Simulation summary

Crystal, Case, Functional, Remark, ¹²¹Sb Fermi contact hyperfine constant [MHz], Axial hyperfine parameter b of ¹²¹Sb (A∥ = A_iso + 2b) [MHz]
diamond cubic silicon, "Si–Sb complex (Siᵢ–Sb_Si), charge 0, spin 1/2, about Cs symmetry, nucleus: Sb with 2 Si at 2.45 to 2.47 Å, part of the defect and with the most spin", r2SCAN on HSE06 geometries, the isotropic part lacks core polarization; in a test radical the isotropic part was over 25% off the all-electron value, -158, 308